{"compound": "clean TiN (100) facet", "system": "reaction [C4H7O]* + Mo(NtBu)2(NMe2)2 → NMe2* + [C4H7O]Mo(NtBu)2(NMe2)* (Mo(NtBu)2(NMe2)2 = bis(tert-butylimido)bis(dimethylamido)molybdenum) at a full inhibitor layer of butanal (bound by butanal → C4H7O* + ½ H2; 5.6 per nm²), 1.78 nm² surface unit cell, gas-phase pressure of 10 Pa", "method": "transition-state theory on optB88-vdW//r²SCAN+rVV10", "remark": "not checked against measurements; from a constrained structure, not a true saddle; its electronic state is in doubt; the final products' energy is unknown; with estimated vibrations", "log₁₀ of the net reaction rate per surface site (s⁻¹) at 150 °C, side reactions ignored": -68.4, "log₁₀ of the net reaction rate per surface site (s⁻¹) at 250 °C, side reactions ignored": -56.7, "log₁₀ of the net reaction rate per surface site (s⁻¹) at 350 °C, side reactions ignored": -48.8}
{"compound": "ZrO2(-111) (monoclinic, fluorinated surface, 18.0 F/nm²)", "system": "ligand transfer F* + Si(CH3)4 → CH3* + SiF(CH3)3, which hands CH3 to a top Zr atom (originally bonded to 5 F and 3 O), lateral cell area of 1.33 nm²", "method": "ωB97M-V//r²SCAN+rVV10", "remark": "not checked against measurements; the starting site has a lower form; the surface is metastable, as it has a lower form", "adsorption energy of the reactant in the initial state, negative when bound [eV]": -0.43, "energy change of reaction at infinite separation of reactants and products, using the lowest-energy form of the surface found [eV]": 0.65}
{"compound": "CO adsorbed on bare bixbyite Y2O3(111)", "system": "coverage 0.52 per nm², intact", "method": "r²SCAN+rVV10", "adsorption energy (negative if bound) [eV]": -0.50}
{"compound": "ZrO2, tetragonal, S.G. P42/nmc, cation sites 3.12% Y and 3.12% V", "system": "zero stress, one Zr30YVO64 special quasirandom structure (SQS)", "method": "r²SCAN+rVV10", "remark": "not checked against measurements", "ε∞ (mean)": 5.12}